{"compound": "magnesium manganese vanadium oxide MgMnV2O6", "space_group": "C2/c, monoclinic", "method": "r²SCAN+U", "DOS effective mass m_d* of the conduction band [m₀]": 5.6, "electron effective density of states (Nc) at 300 K [per cm³]": 3.4e+20, "energy separation to the next conduction band of the same spin [eV]": 0.00, "separation between E_c↑ and E_c↓ [eV]": 0.92, "effective hole mass [m₀]": 2.7, "DOS effective mass m*_DOS (holes) [m₀]": 2.4}
{"compound": "intermetallic MgIrIn4", "space_group": "Pmma, orthorhombic", "method": "r2SCAN", "g(E_F) [per eV per atom]": 0.30}
{"compound": "C19H18N2O", "space_group": "P-1, triclinic", "method": "r²SCAN+rVV10", "mean atomic volume [Å3/atom]": 9.0}
{"compound": "intermetallic Mg4RhZn", "space_group": "I4/mcm, tetragonal", "method": "r2SCAN", "occupation n_4d per Rh atom": 9.1, "centroid of the occupied Rh 4d PDOS (E_F = 0) [eV]": -2.40, "occupation n_3d per Zn atom": 10, "centroid of the occupied Zn 3d PDOS (E_F = 0) [eV]": -7.50}
{"compound": "BaGa2Te2Se2", "space_group": "Cccm, orthorhombic", "method": "r²SCAN+rVV10", "single-crystal elastic constant C11 [GPa]": 73.6, "single-crystal elastic constant C12 [GPa]": 16.7, "single-crystal elastic constant C13 [GPa]": 16.3, "single-crystal elastic constant C22 [GPa]": 47.4, "single-crystal elastic constant C23 [GPa]": 15.3, "single-crystal elastic constant C33 [GPa]": 46.0}
{"compound": "Zn(C2NF3)2(AsF6)2", "space_group": "P2_1/c, monoclinic", "method": "r²SCAN+rVV10 shifted to the HSE06 gap", "refractive index in the long-wavelength limit": 1.44, "electronic dielectric constant": 2.07, "refractive index at a wavelength of 589 nm": 1.45, "long-wavelength refractive-index anisotropy": 0.090, "birefringence at a wavelength of 589 nm": 0.095, "Abbe coefficient": 83}
{"compound": "C14H10FNO2", "space_group": "P2_1, monoclinic", "method": "r²SCAN+rVV10", "mean atomic volume [Å3/atom]": 9.2}
{"compound": "aluminum titanium vanadium sulfide AlTi2V2S8", "space_group": "Imm2, orthorhombic", "method": "r2SCAN", "zz component of the Al electric-field-gradient tensor in its principal axis system [×10²¹ V/m²]": 0.53, "(V_xx − V_yy)/V_zz at the Al site": 0.91, "absolute value of eQV_zz/h at the aluminum nucleus [MHz]": 1.89, "Al NQR frequency ν_NQR (highest line) [MHz]": 0.506, "zz component of the Ti electric-field-gradient tensor in its principal axis system [×10²¹ V/m²]": -2.05, "(V_xx − V_yy)/V_zz at the Ti site": 0.41}